compound & system & functional & remark & result \\
\hline
α-cristobalite SiO2(101) with 4.9 OCH3 per nm² & band of the Si-O stretch of O bonded to C and Si (mixed with the motion of the slab's own bonds; O-C stretch of CH3 bonded to O; 8 modes per cell), 1.6 nm² cell & r2SCAN+rVV10 & - & mean length of the stretching bonds 1.619 Å; Cartesian force constant between the bond's two atoms (along the bond) 26.8 eV/Å² \\
(110)-oriented silicon with hydrogen surface termination outside the reaction site & band of the Ge-H stretch of GeH bonded to two Ge and two Si (one mode per cell) at the reacting site after the step GeH3* → GeH* + H2(g) (at two bonded surface atoms (Ge-GeH3 and Ge-H)), supercell cross-section 1.3 nm² & GGA-PBEsol & the product may have lower forms & mean length of the stretching bonds 1.553 Å \\